First-principles data

* Lu2Cu2Co2As3P (C2): DFT-PBEsol (remark: doubtful: the cell and its end members may not have kept one structure) ΔH_mix relative to LuCuCoP2 (I-4m2) and LuCuCoAs2 (I-4m2) 4.134 meV atom⁻¹